First-principles data

* Sn3Ge2 (space group Imm2, #44): r2SCAN energy of formation 0.05 eV per atom
* LaAuAgGe2 (space group I-4m2), (100) surface, 4.4 Å film: HSE06 density of states within about 0.2 eV of the Fermi level 0.340 states/eV per atom
* Y4PtGa3 (space group P1), neutral Ga vacancy (site 1 of 3), 32-atom cell: HSE06 density of states within about 0.4 eV of the Fermi level 0.545 states/eV per atom
* V2MoSi (space group P4_2/mmc, #131), Va(Mo)^0, 32 atoms/cell: HSE06 (remark: doubtful: the average over energy may be far from the value at the Fermi level itself, and can even change the other way) density of states within about 0.4 eV of the Fermi level 0.451 states/eV per atom